compound  space group  system  method  result
ScSi<sub>2</sub>TaO<sub>8</sub>  I-4m2  -  GGA-PBEsol  C33 492.3 GPa; C44 110.9 GPa; Poisson's ratio from the Hill-averaged bulk and shear moduli 0.294; polycrystalline longitudinal elastic wave velocity v<sub>l</sub> 8.343 km s⁻¹; isotropic aggregate V<sub>S</sub> 4.506 km s⁻¹; Θ<sub>D</sub> (elastic) 686.4 K
NaIn<sub>2</sub>GaF<sub>6</sub>  Fm-3m  substitutional aluminum impurity at the gallium site (Al<sub>Ga</sub>), substitution level 1/4  DD-RSH-CAM  theoretical maximum bandgap in the neighbourhood of the Fermi energy 5.248 eV; theoretical energy separation between the highest filled and lowest empty states 5.248 eV